Calculated properties

m-hafnium oxide, complex of a hydrogen interstitial and a sulfur-for-oxygen substitution; HSE06 (remark: a level of S_O–H_i may be missing); metastable charge-state transition level (+1/0) referenced to the VBM 5.35 eV; metastable charge-state transition level (+1/0) under the CBM 0.34 eV; metastable charge-state transition level (0/−1) referenced to the VBM 2.76 eV; metastable charge-state transition level (0/−1) under the CBM 2.93 eV